## dried a-SiO2 with strained, exposed Si atoms and 1.4 free OH groups per nm², surface Si atom (bonded to 4 O, and to Cl of the adsorbate; 1.5 Å below the adsorbate-free surface's top heavy atom) beside intact adsorbed AlMe2Cl, coverage = 0.69/nm2
PBEsol ΔSCF on r2SCAN+rVV10 geometries results
remark: its lab check passed, but had no case like this; one small patch, and a learned potential made the glass; the surface is metastable, as it has a lower form; at best metastable, as a reacted form is lower
Si 2p3/2 binding energy (referenced to the vacuum level of the adsorbate-free surface, calibrated to one measured line): 109.54 eV
XPS chemical shift of Si 2p3/2 from the substrate component: 0.97 eV

## bare (100)-oriented silicon surface with asymmetric dimers in a primitive (2×2) pattern, Si atom (bonded to 3 C and Cl) of intact adsorbed SiMe3Cl, coverage = 0.85/nm2
HSE06 ΔSCF on r2SCAN+rVV10 geometries results
remark: its lab check passed, but had no case like this; at best metastable, as a reacted form is lower; less sure, as electrons probably drifted into a level that the hole pulls down
Si 2p3/2 binding energy (referenced to the vacuum level of the adsorbate-free surface, calibrated to one measured line): 107.02 eV
XPS chemical shift of Si 2p3/2 from the substrate component: 2.72 eV